formula & case & functional & remark & initial-state Zn 1s core-level binding energy shift relative to the Zn average in the defect-free film [eV] & Zn 1s binding energy shift without final-state effects, relative to the same atom in the absence of the defect [eV] \\
\hline
a-InGaZnO$_{4}$ (cooling rate 270 K/ps) & Zn atom (bonded to 4 O; 2.77 Å from the defect) at interstitial H (charge +1; as a hydroxyl; nearest metals In at 2.4 Å, In at 2.6 Å, Zn at 2.8 Å, Zn at 2.8 Å and Ga at 2.8 Å) & r2SCAN & not checked against measurements; a learned potential made the glass; without the cell's charged background, about 0.2 eV higher per unit of positive charge; with the core hole its sign may differ & -0.01 & 0.21 \\